DFT results

At the DFT-r2SCAN level, Sc at the Σ5 (001) twist grain boundary in fcc Cu (solute at its minimum-energy site, area per solute 0.64 nm²) shows a shortest Sc-Cu distance from the solute of 2.69 Å, a Bader charge of the Sc solute of 1.58 e and a Voronoi volume of the Sc solute of 14.3 Å³.